Compound	Space group	System	Functional	Result
L12 TaCo3	Pm-3m	+2.4% biaxial strain in the (111) plane	GGA-PBEsol	electronic density of states near the Fermi level (within about 0.2 eV) 1.056 states/eV per atom; mean Fermi velocity ⟨v_F⟩ 2.403 10⁵ m/s; strain energy 23.04 meV/atom; average in-plane stress (tensile positive) 12.53 GPa
ordered HgSe0.25Te0.75	No. 6	-	PET-OMat-S (machine-learned potential)	wavenumber of the lowest-lying optical phonon at the Brillouin zone centre (negative if imaginary) 16.21 cm-1